First-principles data

Ca3Al3SbSi2O14 (P321) by r²SCAN → electron mass (in the ab plane) 0.54 m_e, electron mass (along c) 0.54 m_e
Sc4P2SeS (I-4m2) by r²SCAN → interband ε2 (3 eV) 7.5, interband ε2 (5 eV) 7.9
LiMgBrCl2 (P2_1/m) by r²SCAN+rVV10 → electrons per atom (filled shells, Br 4p) 5.7, band centre from the valence band top (filled shells, Br 4p) -1.11 eV, electrons per atom (filled shells, Cl 3p) 5.7, band centre from the valence band top (filled shells, Cl 3p) -1.79 eV
Fr2HoAgBr6 (Fm-3m) by r²SCAN+rVV10 shifted to the HSE06 gap (remark: 4f levels left out) → refractive index at long wavelengths 1.88, electronic permittivity 3.52, refractive index at 589 nm 1.92, Abbe number 29, onset of direct absorption at 1 per μm 4.97 eV, computed onset above band gap 0.49 eV
Ca3Pd4Ga2 (C2/m) by r²SCAN → elastic constant (C11) 84.5 GPa, elastic constant (C12) 51.9 GPa, elastic constant (C13) 48.5 GPa, elastic constant (C22) 141 GPa, elastic constant (C23) 64.0 GPa, elastic constant (C33) 107 GPa
Cs2BaAs2O6 (C2/m) by r²SCAN shifted to the HSE06 gap → refractive index at long wavelengths 1.75, electronic permittivity 3.05, refractive index at 589 nm 1.77, birefringence at long wavelengths 0.030, birefringence at 589 nm 0.044, Abbe number 37
Sn3B3O7F (Pna2_1) by HSE → computed least direct gap 4.07 eV, computed band gap with spin-orbit coupling 4.02 eV, computed least direct gap with spin-orbit coupling 4.04 eV
Ba2U2O7 (Imma) by r²SCAN+U → net magnetic moment 0.00 μB/atom